First-principles data

compound & system & functional & remark & result \\
\hline
Hf0.5Zr0.5O2 (polar orthorhombic Pca2₁) doped with Er on 6.25% of the cation sublattice and charge-balanced by vacancies on 1.56% of O sites & fully relaxed, single Hf15Zr15Er2O63 SQS & HSE06 & not checked against measurements & unit-cell dimension a 5.268 Å; unit-cell edge b 5.061 Å; c-axis lattice parameter 5.099 Å \\
SiBr3/W(110) adsorption system & - & rev-vdW-DF2 & some starts fell apart, so it may be short-lived & d_min(Si–W), adsorbate Si to surface W 2.44 Å; d_min(Br–W), adsorbate Br to surface W 2.71 Å; longest Br–Si bond in the adsorbed species 2.43 Å \\
gaseous RuCl(CO)4 & name: tetracarbonylchlororuthenium & ωB97X-D3(BJ) & - & Ru–Cl distance 2.364 Å; smallest ruthenium–carbon internuclear separation (central atom to ligand) 1.900 Å; longest Ru(center)–C(ligand) distance 1.970 Å; smallest carbon–ruthenium–carbon angle 93 deg; maximum C-Ru-C angle 166 deg; smallest C–Ru–Cl bond angle 86 deg \\
wurtzite AlN with Mg on 16.7% of the cation sites and Hf on 16.7% of the cation sites & (0001) film at +2% biaxial strain, one quasi-random Al32Mg8Hf8N48 cell & r²SCAN+rVV10 & - & effective coordination of N atoms 3.8; mean bond length around N 1.956 Å \\
wurtzite-structured AlN(0001) thin film with nitrogen-terminated MoN(0001) top and bottom electrodes shorted together & 8 cation layers thick, NiAs-type MoN strained to match the film, abrupt interfaces, single domain & PBEsol with a finer k-mesh on r²SCAN+rVV10 geometries & the same calculation in r2SCAN+rVV10 missed its lab check; an electrode reconstructed; includes any change in the interface's bonding & Φ_n(P away from electrode) − Φ_n(P toward electrode) -0.71 eV \\
the gas-phase dissociative ionization e⁻ + AlMe(SH) → AlMe + SH⁺ + 2 e⁻ & - & CCSD(T)//ωB97X-D3(BJ) & not checked against measurements & thermochemical threshold at 0 K 12.86 eV \\
BHOC(CH3)(CHC(CH3)(O)) on Co(0001) & - & rev-vdW-DF2 & - & d_min(B–Co), adsorbate B to surface Co 1.98 Å; d_min(H–Co), adsorbate H to surface Co 1.69 Å; d_min(C–Co), adsorbate C to surface Co 2.02 Å; d_min(O–Co), adsorbate O to surface Co 1.99 Å; intra-adsorbate B–H bond length 1.32 Å; intra-adsorbate B–O bond length 1.37 Å \\
GeF⁺ formation from gas-phase GeFBr (e⁻ + GeFBr → GeF⁺ + Br + 2e⁻) & - & r²SCAN-D4//ωB97X-D3(BJ) & not checked against measurements & thermochemical threshold at 0 K 11.34 eV \\